When the reaction O-H* + AlMe3 → O-AlMe2* + CH4 (AlMe3 = trimethylaluminium) on non-crystalline HfO2 with 6.7 surface OH groups per square nanometer (1.19 nm² periodic slab model) is calculated with optB88-vdW//r2SCAN+rVV10 (remark: not checked against measurements; one patch of a glass that a learned potential made), the final-state energy with products adsorbed, relative to reactants at infinite separation is -3.32 eV, the reaction energy between isolated reactants and isolated products is -3.06 eV and the byproduct desorption energy, E_des is 0.26 eV.

When the surface reaction SiClOC(CH3)(CHC(CH3)(O))(ads) → acac(ads) + SiCl(ads) on CsCl-type RuSi(110) with Ru/Si termination (acac: acetylacetonate) is calculated with r2SCAN+rVV10//rev-vdW-DF2 (remark: not checked against measurements), the reaction energy with each species adsorbed separately is 0.55 eV.